According to r2SCAN meta-GGA, ScAl2Si (space group Cmcm) has a mass per unit volume of 3.116 g cm⁻³, a mean NN distance of 2.607 Å, an a of 3.756 Å, a b lattice parameter of 9.670 Å, a unit cell dimension c of 7.453 Å and an average Sc-site bond length (13 nearest neighbors) of 3.014 Å.
At the r2SCAN meta-GGA level, tetragonal GeSn4SeTe4 (space group I4mm, #107) shows a mass per unit volume of 6.142 g cm⁻³, a mean NN distance of 2.901 Å, an a of 4.417 Å, a unit cell dimension c of 31.51 Å and an average Ge-site bond length (6 nearest neighbors) of 3.116 Å.
At the r2SCAN meta-GGA level, Ag2HfSe3 (space group Imm2) shows a mass per unit volume of 6.348 g cm⁻³, a mean NN distance of 2.544 Å, an a of 4.330 Å, a b lattice parameter of 12.43 Å, a unit cell dimension c of 6.134 Å and an average Hf-site bond length (4 nearest neighbors) of 2.531 Å.
At the r2SCAN meta-GGA level, LaCo2Si (space group R-3m) shows a mass per unit volume of 6.865 g cm⁻³, a mean NN distance of 2.463 Å, an a of 3.996 Å, a unit cell dimension c of 14.95 Å and an average Co-site bond length (6 nearest neighbors) of 2.375 Å.
At the r2SCAN meta-GGA level, tetragonal LiCuH (space group P4/mmm, #123) shows a mass per unit volume of 4.250 g cm⁻³, a mean NN distance of 1.914 Å, an a of 2.599 Å and an average Cu-site bond length (4 nearest neighbors) of 1.838 Å.
At the r2SCAN meta-GGA level, hexagonal CdTi4SnC2 (space group P-6m2, #187) shows a mass per unit volume of 6.220 g cm⁻³, a mean NN distance of 2.342 Å, an a of 3.129 Å, a unit cell dimension c of 14.07 Å and an average Cd-site bond length (12 nearest neighbors) of 3.090 Å.
According to r2SCAN meta-GGA, monoclinic Ga4N2PAs (space group Pm, #6) has a mass per unit volume of 5.311 g cm⁻³, a mean NN distance of 2.078 Å, an a of 5.914 Å, a b lattice parameter of 3.542 Å, a unit cell dimension c of 6.160 Å and an angle between the a and c axes of the conventional cell of 90.01 deg.
At the r2SCAN meta-GGA level, orthorhombic Pb2HgSeTe2 (space group Imm2, #44) shows a mass per unit volume of 8.489 g cm⁻³, a mean NN distance of 3.074 Å, an a of 4.476 Å, a b lattice parameter of 6.268 Å, a unit cell dimension c of 13.23 Å and an average Hg-site bond length (6 nearest neighbors) of 3.075 Å.
At the r2SCAN meta-GGA level, OsSbS (space group P21/c) shows a mass per unit volume of 10.20 g cm⁻³, a mean NN distance of 2.428 Å, an a of 6.242 Å, a b lattice parameter of 6.168 Å, a unit cell dimension c of 6.256 Å and an angle between the a and c axes of the conventional cell of 111.5 deg. In the lab, OsSbS (P21/c) shows a density of 10.35 g/cm³ (arsenopyrite type, 298 K, X-ray density).
At the r2SCAN meta-GGA level, RhPt3 (space group P4/mmm) shows a mass per unit volume of 19.16 g cm⁻³, a mean NN distance of 2.728 Å, an a of 2.762 Å, a unit cell dimension c of 7.817 Å and an average Rh-site bond length (12 nearest neighbors) of 2.732 Å.
At the r2SCAN meta-GGA level, TaNbAs2O10 (space group Amm2) shows a mass per unit volume of 4.700 g cm⁻³, a mean NN distance of 1.765 Å, an a of 6.782 Å, a b lattice parameter of 6.750 Å, a unit cell dimension c of 9.010 Å and an average As-site bond length (5 nearest neighbors) of 1.762 Å.
At the r2SCAN meta-GGA level, Pb2SeTe (space group R3m) shows a mass per unit volume of 6.158 g cm⁻³, a mean NN distance of 2.939 Å, an a of 4.308 Å, a unit cell dimension c of 62.51 Å and an average Pb-site bond length (4 nearest neighbors) of 3.116 Å.
At the r2SCAN meta-GGA level, tetragonal TaRu2Ag (space group I-4m2, #119) shows a mass per unit volume of 13.42 g cm⁻³, a mean NN distance of 2.728 Å, an a of 3.858 Å, a unit cell dimension c of 8.160 Å and an average Ag-site bond length (12 nearest neighbors) of 2.781 Å.
At the r2SCAN meta-GGA level, rhombohedral Ge4S6SeTe (space group R3m, #160) shows a mass per unit volume of 4.484 g cm⁻³, a mean NN distance of 2.458 Å, an a of 7.237 Å, a unit cell dimension c of 16.89 Å and an average Ge-site bond length (6 nearest neighbors) of 2.490 Å.
At the r2SCAN meta-GGA level, HfTi2Te3H6 (space group Cm) shows a mass per unit volume of 7.142 g cm⁻³, a mean NN distance of 2.134 Å, an a of 6.008 Å, a b lattice parameter of 10.46 Å, a unit cell dimension c of 5.307 Å and an angle between the a and c axes of the conventional cell of 112.4 deg.
According to DFT (PBEsol), tetragonal Y3Au2Ge (space group P4/mmm, #123) has a mass per unit volume of 9.127 g cm⁻³, a mean NN distance of 3.061 Å, an a of 3.544 Å, a unit cell dimension c of 10.62 Å and an average Ge-site bond length (8 nearest neighbors) of 3.049 Å.
At the HSE06 hybrid DFT level, tetragonal CsZnTlCl4 (space group I4mm, #107) shows a mass per unit volume of 4.174 g cm⁻³, a mean NN distance of 2.699 Å, an a of 5.120 Å, a unit cell dimension c of 16.52 Å and a mean first-shell distance at the Cl site of 2.494 Å.
According to HSE06 hybrid DFT, trigonal La3YS6 (space group P3m1, #156) has a mass per unit volume of 4.483 g cm⁻³, a mean NN distance of 2.830 Å, an a of 4.575 Å, a unit cell dimension c of 14.27 Å and a mean first-shell distance at the S site of 3.061 Å.
According to r2SCAN+rVV10, Ti2Sn2PtS10 (space group P-3m1) has a mass per unit volume of 4.518 g cm⁻³, a mean NN distance of 2.475 Å, an a of 3.546 Å, a unit cell dimension c of 28.65 Å and an average Ti-site bond length (6 nearest neighbors) of 2.453 Å.
At the r2SCAN meta-GGA level, cubic Mg3NiSc4 (space group Im-3m, #229) shows a mass per unit volume of 3.088 g cm⁻³, a mean NN distance of 3.007 Å, an a of 6.945 Å, an avg. distance from Mg to its 8 NNs of 3.007 Å and an avg. distance from Ni to its 8 NNs of 3.007 Å.
According to r2SCAN meta-GGA, tetragonal LaHfNi (space group P4/nmm, #129) has a mass per unit volume of 9.146 g cm⁻³, a mean NN distance of 2.645 Å, an a of 4.568 Å, a unit cell dimension c of 6.545 Å and a mean first-shell distance at the La site of 2.750 Å.
According to r2SCAN meta-GGA, L10 FePt has a mass per unit volume of 14.99 g cm⁻³, a mean NN distance of 2.685 Å, an a of 2.728 Å, a unit cell dimension c of 3.734 Å and an average Fe-site bond length (12 nearest neighbors) of 2.699 Å. Experimentally, it has a = 2.719, c = 3.722 Å (ordered FePt, small tetragonal cell). Experimentally, FePt (tetraferroplatinum, tetragonal, P4/mmm) has a density of 15.16 g/cm³.
According to r2SCAN meta-GGA, trigonal ordered Si0.125Ge0.875 (space group P3m1, #156) has a mass per unit volume of 4.968 g cm⁻³, a mean NN distance of 2.430 Å, an a of 3.980 Å, a unit cell dimension c of 13.07 Å and an average Si-site bond length (4 nearest neighbors) of 2.418 Å.
At the DFT (PBEsol) level, orthorhombic PbSnO3 (space group Pnma, #62) shows a mass per unit volume of 9.213 g cm⁻³, a mean NN distance of 2.162 Å, an a of 5.757 Å, a b lattice parameter of 8.127 Å, a unit cell dimension c of 5.761 Å and an average Pb-site bond length (8 nearest neighbors) of 2.709 Å. When PbSnO3 (phase not stated) is measured, the density is 8.1 g/cm³.